First-principles data

HfCuSn (I4/mmm) was studied in HSE, where its density of electronic states g(E) within roughly 0.4 eV on either side of the Fermi level equals 0.276 states/eV per atom. A tungsten-for-molybdenum substitution (WMo) in monoclinic Zr6MoAg (C2/m) (1 out of 4) was studied in r²SCAN, where its density of electronic states g(E) within roughly 0.4 eV on either side of the Fermi level equals 1.027 states/eV per atom. A neutral ytterbium vacancy (VYb) in cubic Yb4Bi3 (I-43d) (28-atom simulation cell) was studied in HISS, where its density of electronic states g(E) within roughly 0.4 eV on either side of the Fermi level equals 0.579 states/eV per atom. Within r²SCAN, Hf4Sb2AsP (P-3m1) (remark: doubtful) is found to have a density of electronic states g(E) within roughly 0.4 eV on either side of the Fermi level of 0.245 states/eV per atom.